Sr2Pd4BiSb (space group C2/c); r2SCAN; heat of formation -0.74 eV per atom
ZnCd3Hg2S6 (space group P1); HSE06; bulk modulus B 61 GPa
MnFe3Co (0 1 0) surface (space group Cm), 5.9 Å film; HSE06; D(E) averaged from about 0.2 eV below to about 0.2 eV above E_F 0.338 states/eV per atom; spin polarisation near the Fermi level -34.33 %; largest local spin magnetic moment μ_spin 3.837 μ_B
ZnIn6SiN8 (space group P-42m), Sb-on-Si substitution (Sb(Si)), 1 in 4; r2SCAN (remark: doubtful); cell spin magnetic moment 0.500 μ_B; largest local spin magnetic moment μ_spin 0.025 μ_B